Calculated properties

When Co(i) in orthorhombic ordered Zr0.5Ti0.5O2 (P21212) is calculated with the study of a defect (r2SCAN, against HSE06's band edges), the defect's formation energy in mid-gap, under the growth that favours it is -1.71 eV and the interstitial's formation energy in mid-gap, from its element is -1.71 eV. We ran DFT-r2SCAN on a (01-1) slab of triclinic HfGe15Te8Se8 (P1) and found that its surface energy is 0.14 J/m2.